Calculated properties

| crystal | case | method | remark | average reaction energy from zero to this coverage [eV] |
|---|---|---|---|---|
| GaAs(110) + 1.5 Br/nm² (adsorbed on the bare surface) | reaction 1/2 Br2(g) → Br(surface), surface area of 1.35 nm² per cell | HSE06//r2SCAN+rVV10 | r2SCAN+rVV10 missed its lab check on metals | -1.23 |
| diamond(100)-(2×1), with one H on each dimer atom, after replacing 1.0 H per nm² by Cl | reaction H(surface) + HCl(g) → Cl(surface) + H2(g), surface area of 1.01 nm² per cell | RPBE//r2SCAN+rVV10 | r2SCAN+rVV10 missed its lab check on metals | 0.92 |